amorphous Al2O3 with 7.2 OH per nm², reaction InMe3 → InMe2* + Me* (InMe3 = trimethylindium), 1.11 nm² cell, gas at 10 Pa | transition-state theory on HSE06-D3(BJ)//r²SCAN+rVV10 (remark: r2SCAN+rVV10 missed its lab check on sticking probabilities; includes a surface proton's move; one patch of a glass that a learned potential made; the product can fall back, so it assumes a further step that takes 1 s; the slab has a lower form; with estimated vibrations) | log10 of the net rate per site in s⁻¹ at 150 °C, ignoring competing reactions: -1.1 | log10 of the net rate per site in s⁻¹ at 250 °C, ignoring competing reactions: -3.0 | log10 of the net rate per site in s⁻¹ at 350 °C, ignoring competing reactions: -5.0 | log10 of the net rate per site in s⁻¹ at 450 °C, ignoring competing reactions: -6.4
N interstitial at the (011) twin boundary in MnP-type NiSi, one solute atom per 0.66 nm² | PBEsol (remark: not checked against measurements) | Rice-Wang ΔW_sep per solute, most favorable free-surface site on either side of the fracture (< 0 embrittling): -1.70 eV
an adlayer of CH3O on Si-terminated Mo3Si(110), 1.35 nm² cell | RPBE//rev-vdW-DF2 (remark: not checked against measurements) | adlayer energy of formation normalized per adsorbate, 0.7 adsorbates per nm², reference gases CH4, H2O and H2: 0.79 eV | adlayer energy of formation normalized per adsorbate, 3.0 adsorbates per nm², reference gases CH4, H2O and H2: 0.91 eV | adlayer energy of formation normalized per adsorbate, 5.9 adsorbates per nm², reference gases CH4, H2O and H2: 0.98 eV | adlayer energy of formation normalized per adsorbate, 7.4 adsorbates per nm², reference gases CH4, H2O and H2: 1.01 eV | adlayer energy of formation normalized per adsorbate, 8.9 adsorbates per nm², reference gases CH4, H2O and H2: 1.24 eV | adlayer energy of formation normalized per adsorbate, 9.6 adsorbates per nm², reference gases CH4, H2O and H2: 1.41 eV
gas-phase dissociative ionization e⁻ + NiH(acac) → Ni(acac) + H⁺ + 2 e⁻, acac: acetylacetonato | PBE0-D3(BJ)//ωB97X-D3(BJ) (remark: not checked against measurements) | thermodynamic threshold energy at 0 K: 15.97 eV
polar orthorhombic (Pca21) HfO2 with Mg on 3.12% of the cation sites and compensating vacancies on 1.56% of the O sites, (111) film at 0% biaxial strain, one quasi-random Hf31MgO63 cell, uniform polarization reversal with oxygen crossing the cation planes, through Pbcm | PBEsol (remark: the same calculation in r2SCAN+rVV10 missed its lab check; real films switch at far lower fields) | theoretical intrinsic coercivity from the steepest slope of the polarization-reversal path, forward: 18.4 MV/cm | theoretical intrinsic coercivity from the steepest slope of the polarization-reversal path, backward: 17.6 MV/cm
the gas-phase ion-pair formation e⁻ + PbCl4 → PbCl3⁺ + Cl⁻ + e⁻ | CCSD(T)//ωB97X-D3(BJ) (remark: not checked against measurements) | thermodynamic threshold energy at 0 K: 8.26 eV
bare Mo(110), C atom (in CO; bonded to O, and to 3 Mo of the surface) of reacted CO2 (split into O (on Mo) and CO (on Mo)), coverage 0.89 per nm² | r²SCAN ΔSCF on r²SCAN+rVV10 geometries (remark: other products may be lower) | C 1s core-level binding energy relative to EF (calibrated against one experimental peak): 284.71 eV
H-adsorbed Ni(110) (θ = 23.6 H/nm², initially adsorbate-free surface), reaction H(g) → H(surface), 0.68 nm² cell | rev-vdW-DF2//r²SCAN+rVV10 (remark: r2SCAN+rVV10 missed its lab check; its electronic state is in doubt) | average reaction energy from zero to this coverage: -2.79 eV
neutral Ca atom interacting with a neutral Cs atom in vacuum, lowest electronic state found, relative to the separate atoms | scalar-relativistic LDA (remark: not checked against measurements) | interatomic potential energy U(r) at r = 3.25 Å: 0.315 eV | interatomic potential energy U(r) at r = 3.5 Å: 0.092 eV | interatomic potential energy U(r) at r = 3.75 Å: -0.120 eV | interatomic potential energy U(r) at r = 4 Å: -0.234 eV
gaseous NiHI, name: hydridoiodonickel | ωB97X-D3(BJ) | mode 1 harmonic frequency (3 modes sorted low to high): 261 1/cm | mode 2 harmonic frequency (3 modes sorted low to high): 316 1/cm | mode 3 harmonic frequency (3 modes sorted low to high): 1925 1/cm
the gas-phase dissociative ionization e⁻ + TiCpCl3 → TiCl3⁺ + Cp + 2 e⁻ | r²SCAN-D4//ωB97X-D3(BJ) (remark: not checked against measurements) | thermodynamic threshold energy at 0 K: 11.88 eV
dissociation of adsorbed HCOO into adsorbed HCO and O on W(110) | harmonic transition-state theory on optB88-vdW//rev-vdW-DF2 (remark: the same calculation in rev-vdW-DF2 missed its lab check on barriers; the saddle has no imaginary mode on a rigid slab; the saddle is mainly another motion than the bond's breaking) | log10(kf/s⁻¹) at 200 °C: 11.4 | log10(kf/s⁻¹) at 300 °C: 11.7 | log10(kf/s⁻¹) at 400 °C: 11.9 | log10 of the site-normalized backward rate constant in s⁻¹ at unit coverages, 300 °C: -3.5
amorphous InGaZnO_x (In/Ga/Zn molar ratio 2/3/1), Ga atom (bonded to 5 O at 1.87 to 2.17 Å), defect-free, quenched sample 2 | r2SCAN (remark: such values missed their lab check; a learned potential made the glass) | ⁷¹Ga C_Q: 19.0 MHz | electric field gradient asymmetry parameter: 0.31
polar orthorhombic (Pca21) ZrO2 with Ca on 3.12% of the cation sites and compensating vacancies on 1.56% of the O sites, (111) film at +2% biaxial strain, one quasi-random Zr31CaO63 cell | LDA (remark: not checked against measurements) | a: 5.250 angstrom | b-axis length: 5.063 angstrom | c: 5.079 angstrom
one Ti atom on free-standing pristine monolayer 1H-MoS2 | HSE06+rVV10 on r²SCAN+rVV10 geometries (remark: the same calculation in r2SCAN+rVV10 missed its lab check; a lower state that displaces an atom of the sheet isn't counted) | E_ads at the most favorable site, referenced to the isolated atom, positive for binding: 2.22 eV
gaseous SeCl(NEtMe), name: chloro(ethylmethylamido)selenium | ωB97M-V//ωB97X-D3(BJ) (remark: not checked against measurements; the ion is at best metastable) | adiabatic IE: 8.04 eV